Calculated properties

## first transition state in the aqueous oxidation of the Si-Si bond of SiH2(OH)-SiH2PH2 (a cluster model of phosphorus-doped silicon) by peracetic acid, 3 further explicit waters, etchant at 1 mol/L, multistep oxidation; at this point: Si-O forms and 2 H transfers
ωB97M-V/SMD//B3LYP-D4 results
Si-Si Wiberg bond order (bond to the leaving group): 0.94
intrinsic atomic orbital charge on the central Si: 0.88 e
intrinsic atomic orbital charge on the leaving Si: 0.31 e
Si-O Wiberg bond order (forming bond): 0.29

## first transition state in the aqueous cleavage of the Si-Si bond of SiH(SiH3)F-SiH3 (a cluster model of silicon) by OH⁻, 3 further explicit waters, etchant at 1 mol/L, associative path; at this point: Si-O forms and 2 H transfers
ωB97M-V/SMD//B3LYP-D4 results
Si-Si Wiberg bond order (bond to the leaving group): 0.97
intrinsic atomic orbital charge on the central Si: 0.72 e
intrinsic atomic orbital charge on the leaving Si: 0.37 e
Si-O Wiberg bond order (forming bond): 0.14

## first transition state in the aqueous cleavage of the Si-Si bond of SiF2-Si on an edge of a ten-atom cage cut from silicon and capped with H, as on a (100) face (a cluster model of silicon) by HF2⁻, 3 further explicit waters, etchant at 1 mol/L, associative path; at this point: Si-F forms
ωB97M-V/SMD//B3LYP-D4 results
Si-Si Wiberg bond order (bond to the leaving group): 0.93
intrinsic atomic orbital charge on the central Si: 1.19 e
intrinsic atomic orbital charge on the leaving Si: -0.01 e
Si-F Wiberg bond order (forming bond): 0.14

## the first transition state in the aqueous cleavage of the Si-Si bond of SiH(SiH3)2-SiH3 (a cluster model of silicon) by water (helped by F⁻), 3 further explicit waters, etchant at 1 mol/L, associative path; at this point: Si-O forms and 2 H transfers
ωB97M-V/SMD//B3LYP-D4 results
Si-Si Wiberg bond order (bond to the leaving group): 0.99
intrinsic atomic orbital charge on the central Si: 0.13 e
intrinsic atomic orbital charge on the leaving Si: 0.40 e
Si-O Wiberg bond order (forming bond): 0.19

## the first intermediate in the aqueous cleavage of the Si-Si bond of Si(OH)F-Si on an edge of a ten-atom cage cut from silicon and capped with H, as on a (100) face (a cluster model of silicon) by OH⁻, 3 further explicit waters, etchant at 1 mol/L, associative path; at this point: adduct
ωB97M-V/SMD//B3LYP-D4 results
Si-Si Wiberg bond order (bond to the leaving group): 0.74
intrinsic atomic orbital charge on the central Si: 1.30 e
intrinsic atomic orbital charge on the leaving Si: -0.11 e

## second transition state in the aqueous cleavage of the Si-Si bond of Si(SiH3)F2-SiH3 (a cluster model of silicon) by HCl, 3 further explicit waters, etchant at 1 mol/L, its parts already together, associative path; at this point: Si-Si breaks and 2 H transfers
ωB97M-V/SMD//B3LYP-D4 results
Si-Si Wiberg bond order (bond to the leaving group): 0.07
intrinsic atomic orbital charge on the central Si: 1.40 e
intrinsic atomic orbital charge on the leaving Si: -0.25 e

## the second transition state in the aqueous oxidation of the Si-Si bond of Si(SiH3)F2-SiH3 (a cluster model of silicon) by HO2⁻, 3 further explicit waters, etchant at 1 mol/L, multistep oxidation; at this point: Si-O forms and Si-O breaks
ωB97M-V/SMD//B3LYP-D4 results
Si-Si Wiberg bond order (bond to the leaving group): 0.91
intrinsic atomic orbital charge on the central Si: 1.13 e
intrinsic atomic orbital charge on the leaving Si: 0.38 e

## first intermediate in the aqueous cleavage of the Si-Si bond of SiH2(OH)-SiH2SiH3 (a cluster model of silicon) by HF2⁻, 3 further explicit waters, etchant at 1 mol/L, associative path; at this point: adduct
ωB97M-V/SMD//B3LYP-D4 results
Si-Si Wiberg bond order (bond to the leaving group): 0.94
intrinsic atomic orbital charge on the central Si: 0.93 e
intrinsic atomic orbital charge on the leaving Si: 0.13 e
Si-F Wiberg bond order (new bond): 0.41

## first intermediate in the aqueous cleavage of the Si-Si bond of SiH-Si across the dimer of a nine-atom cage cut from Si(100) and capped with H (a cluster model of silicon) by OH⁻, 3 further explicit waters, etchant at 1 mol/L, associative path; at this point: adduct
ωB97M-V/SMD//B3LYP-D4 results
Si-Si Wiberg bond order (bond to the leaving group): 0.93
intrinsic atomic orbital charge on the central Si: 0.44 e
intrinsic atomic orbital charge on the leaving Si: 0.00 e
Si-O Wiberg bond order (new bond): 0.40

## second transition state in the aqueous cleavage of the Si-Si bond of Si(SiH3)F2-SiH3 (a cluster model of silicon) by water, 3 further explicit waters, in pure water, associative path; at this point: Si-Si breaks
ωB97M-V/SMD//B3LYP-D4 results
Si-Si Wiberg bond order (bond to the leaving group): 0.13
intrinsic atomic orbital charge on the central Si: 1.58 e
intrinsic atomic orbital charge on the leaving Si: -0.27 e

## the intermediate in the aqueous oxidation of the Si-Si bond of Si(SiH3)2(OH)-SiH3 (a cluster model of silicon) by HO2⁻, 2 further explicit waters, etchant at 1 mol/L, multistep oxidation; at this point: adduct
ωB97M-V/SMD//B3LYP-D4 results
Si-Si Wiberg bond order (bond to the leaving group): 0.72
intrinsic atomic orbital charge on the central Si: 0.77 e
intrinsic atomic orbital charge on the leaving Si: 0.21 e

## first transition state in the aqueous cleavage of the Si-Si bond of Si(BH3⁻)(SiH3)(OH)-SiH3 (a cluster model of silicon with boron) by OH⁻, 3 further explicit waters, etchant at 1 mol/L, associative path; at this point: Si-O forms
ωB97M-V/SMD//B3LYP-D4 results
remark: continuum solvation is poor at so high a charge
Si-Si Wiberg bond order (bond to the leaving group): 0.79
intrinsic atomic orbital charge on the central Si: 0.79 e
intrinsic atomic orbital charge on the leaving Si: 0.17 e
Si-O Wiberg bond order (forming bond): 0.25

## second transition state in the aqueous cleavage of the Si-Si bond of Si(OH)3-SiH3 (a cluster model of silicon) by water, 3 further explicit waters, in pure water, associative path; at this point: Si-Si breaks and H transfer
ωB97M-V/SMD//B3LYP-D4 results
Si-Si Wiberg bond order (bond to the leaving group): 0.30
intrinsic atomic orbital charge on the central Si: 1.83 e
intrinsic atomic orbital charge on the leaving Si: -0.22 e

## first transition state in the aqueous cleavage of the Si-Si bond of SiH(OH)-SiH2 in the ring SiH(OH)(SiH2)3 (a cluster model of amorphous silicon) by HF2⁻, 3 further explicit waters, etchant at 1 mol/L, associative path; at this point: Si-F forms
ωB97M-V/SMD//B3LYP-D4 results
Si-Si Wiberg bond order (bond to the leaving group): 0.93
intrinsic atomic orbital charge on the central Si: 0.79 e
intrinsic atomic orbital charge on the leaving Si: 0.16 e
Si-F Wiberg bond order (forming bond): 0.23

## intermediate in the aqueous oxidation of the Si-Si bond of SiH2(OH)-SiH2BH3⁻ (a cluster model of boron-doped silicon) by HO2⁻, 3 further explicit waters, etchant at 1 mol/L, multistep oxidation; at this point: adduct
ωB97M-V/SMD//B3LYP-D4 results
remark: continuum solvation is poor at so high a charge
Si-Si Wiberg bond order (bond to the leaving group): 0.95
intrinsic atomic orbital charge on the central Si: 0.82 e
intrinsic atomic orbital charge on the leaving Si: 0.26 e

## second intermediate in the aqueous cleavage of the Si-Si bond of Si(OSiH3)3-SiH3 (a cluster model of silicon under its native oxide) by HF, 3 further explicit waters, etchant at 1 mol/L, associative path; at this point: with the bond broken and a new group on the center
ωB97M-V/SMD//B3LYP-D4 results
Si-Si Wiberg bond order (bond to the leaving group): 0.04
intrinsic atomic orbital charge on the central Si: 1.99 e
intrinsic atomic orbital charge on the leaving Si: -0.27 e
Si-F Wiberg bond order (new bond): 0.62

## the second transition state in the aqueous cleavage of the Si-Si bond of Si(SiH3)F2-SiH3 (a cluster model of silicon) by HF with HCl, 3 further explicit waters, etchant at 1 mol/L, its parts already together, associative path; at this point: Si-Si breaks and H transfer
ωB97M-V/SMD//B3LYP-D4 results
Si-Si Wiberg bond order (bond to the leaving group): 0.34
intrinsic atomic orbital charge on the central Si: 1.54 e
intrinsic atomic orbital charge on the leaving Si: -0.15 e

## second intermediate in the aqueous cleavage of the Si-Si bond of SiH2F-SiH3 (a cluster model of silicon) by HF2⁻, 3 further explicit waters, etchant at 1 mol/L, associative path; at this point: with the bond broken and a new group on the center
ωB97M-V/SMD//B3LYP-D4 results
Si-Si Wiberg bond order (bond to the leaving group): 0.04
intrinsic atomic orbital charge on the central Si: 1.49 e
intrinsic atomic orbital charge on the leaving Si: -0.29 e

## second transition state in the aqueous cleavage of the Si-Si bond of SiH(SiH3)2-SiH3 (a cluster model of silicon) by H2F3⁻, 3 further explicit waters, etchant at 1 mol/L, associative path; at this point: Si-Si breaks and 2 H transfers
ωB97M-V/SMD//B3LYP-D4 results
Si-Si Wiberg bond order (bond to the leaving group): 0.07
intrinsic atomic orbital charge on the central Si: 0.68 e
intrinsic atomic orbital charge on the leaving Si: -0.12 e

## first transition state in the aqueous oxidation of the Si-Si bond of Si(OH)3-SiH3 (a cluster model of silicon) by HO2⁻, no further explicit waters, etchant at 1 mol/L, multistep oxidation; at this point: Si-O forms and H transfer
ωB97M-V/SMD//B3LYP-D4 results
Si-Si Wiberg bond order (bond to the leaving group): 0.88
intrinsic atomic orbital charge on the central Si: 1.55 e
intrinsic atomic orbital charge on the leaving Si: 0.28 e
Si-O Wiberg bond order (forming bond): 0.10

## second transition state in the aqueous cleavage of the Si-Si bond of Si(SiH3)2(OH)-SiH3 (a cluster model of silicon) by OH⁻, 3 further explicit waters, etchant at 1 mol/L, associative path; at this point: Si-Si breaks
ωB97M-V/SMD//B3LYP-D4 results
Si-Si Wiberg bond order (bond to the leaving group): 0.07
intrinsic atomic orbital charge on the central Si: 1.06 e
intrinsic atomic orbital charge on the leaving Si: -0.28 e

## second transition state in the aqueous oxidation of the Si-Si bond of Si(SiH3)3-SiH3 (a cluster model of silicon) by H2O2, 3 further explicit waters, etchant at 1 mol/L, multistep oxidation; at this point: Si-O forms, Si-Si breaks, O-O breaks and H transfer
ωB97M-V/SMD//B3LYP-D4 results
Si-Si Wiberg bond order (bond to the leaving group): 0.71
intrinsic atomic orbital charge on the central Si: -0.20 e
intrinsic atomic orbital charge on the leaving Si: 0.66 e
Si-O Wiberg bond order (forming bond): 0.15

## third transition state in the aqueous oxidation of the Si-Si bond of SiH2(OH)-SiH(SiH3)2 (a cluster model of silicon) by H2O2, 3 further explicit waters, etchant at 1 mol/L, multistep oxidation; at this point: Si-O forms, Si-Si breaks, O-O breaks and H transfer
ωB97M-V/SMD//B3LYP-D4 results
Si-Si Wiberg bond order (bond to the leaving group): 0.65
intrinsic atomic orbital charge on the central Si: 1.03 e
intrinsic atomic orbital charge on the leaving Si: -0.02 e

## intermediate in the aqueous cleavage of the Si-Si bond of Si(SiH3)F2-SiH3 (a cluster model of silicon) by OH⁻ with N(CH3)4⁺, 3 further explicit waters, etchant at 1 mol/L, its parts already together, associative path; at this point: adduct
ωB97M-V/SMD//B3LYP-D4 results
Si-Si Wiberg bond order (bond to the leaving group): 0.90
intrinsic atomic orbital charge on the central Si: 1.19 e
intrinsic atomic orbital charge on the leaving Si: 0.27 e
Si-O Wiberg bond order (new bond): 0.73

## second transition state in the aqueous cleavage of the Si-Si bond of SiH(SiH3)2-SiH3 (a cluster model of silicon) by water (helped by ethylenediamine), 3 further explicit waters, etchant at 1 mol/L, associative path; at this point: Si-Si breaks and H transfer
ωB97M-V/SMD//B3LYP-D4 results
Si-Si Wiberg bond order (bond to the leaving group): 0.25
intrinsic atomic orbital charge on the central Si: 0.61 e
intrinsic atomic orbital charge on the leaving Si: -0.16 e

## second transition state in the aqueous oxidation of the Si-Si bond of SiH2(OH)-SiH2CH3 (a cluster model of carbon-doped silicon) by H2O2, 3 further explicit waters, etchant at 1 mol/L, multistep oxidation; at this point: Si-O forms, Si-Si breaks, O-O breaks and H transfer
ωB97M-V/SMD//B3LYP-D4 results
Si-Si Wiberg bond order (bond to the leaving group): 0.76
intrinsic atomic orbital charge on the central Si: 0.98 e
intrinsic atomic orbital charge on the leaving Si: 0.57 e

## aqueous SiH-Si under the dimer of a nine-atom cage cut from Si(100) and capped with H, unreacted, with the bond to be attacked shown as a dash
ωB97M-V/SMD//B3LYP-D4 results
Si-Si Wiberg bond order (bond to the leaving group): 0.99
intrinsic atomic orbital charge on the central Si: 0.04 e
intrinsic atomic orbital charge on the leaving Si: 0.24 e
HOMO energy: -8.945 eV
LUMO energy (may be a diffuse state): 0.280 eV

## the first transition state in the aqueous cleavage of the Si-Si bond of Si(OH)3-SiH3 (a cluster model of silicon) by F⁻, no further explicit waters, etchant at 1 mol/L, associative path; at this point: Si-F forms
ωB97M-V/SMD//B3LYP-D4 results
Si-Si Wiberg bond order (bond to the leaving group): 0.88
intrinsic atomic orbital charge on the central Si: 1.56 e
intrinsic atomic orbital charge on the leaving Si: 0.28 e
Si-F Wiberg bond order (forming bond): 0.11

## second intermediate in the aqueous cleavage of the Si-Si bond of SiHF2-SiH3 (a cluster model of silicon) by F⁻, 3 further explicit waters, etchant at 1 mol/L, associative path; at this point: adduct
ωB97M-V/SMD//B3LYP-D4 results
Si-Si Wiberg bond order (bond to the leaving group): 0.84
intrinsic atomic orbital charge on the central Si: 1.38 e
intrinsic atomic orbital charge on the leaving Si: 0.22 e
Si-O Wiberg bond order (new bond): 0.28

## the intermediate in the aqueous oxidation of the Si-Si bond of Si(SiH3)F2-SiH3 (a cluster model of silicon) by H2O2 with NH3, 3 further explicit waters, etchant at 1 mol/L, its parts already together, multistep oxidation; at this point: adduct
ωB97M-V/SMD//B3LYP-D4 results
Si-Si Wiberg bond order (bond to the leaving group): 0.89
intrinsic atomic orbital charge on the central Si: 1.19 e
intrinsic atomic orbital charge on the leaving Si: 0.29 e
Si-O Wiberg bond order (new bond): 0.48

## first transition state in the aqueous cleavage of the Si-Si bond of Si(SiH3)F2-SiH3 (a cluster model of silicon) by HF, 6 further explicit waters, etchant at 1 mol/L, associative path; at this point: Si-F forms
ωB97M-V/SMD//B3LYP-D4 results
Si-Si Wiberg bond order (bond to the leaving group): 0.94
intrinsic atomic orbital charge on the central Si: 1.16 e
intrinsic atomic orbital charge on the leaving Si: 0.35 e
Si-F Wiberg bond order (forming bond): 0.14

## the first transition state in the aqueous cleavage of the Si-Si bond of SiF-Si across the dimer of a nine-atom cage cut from Si(100) and capped with H (a cluster model of silicon) by F⁻, 3 further explicit waters, etchant at 1 mol/L, associative path; at this point: Si-F forms
ωB97M-V/SMD//B3LYP-D4 results
Si-Si Wiberg bond order (bond to the leaving group): 0.93
intrinsic atomic orbital charge on the central Si: 0.72 e
intrinsic atomic orbital charge on the leaving Si: 0.01 e
Si-F Wiberg bond order (forming bond): 0.20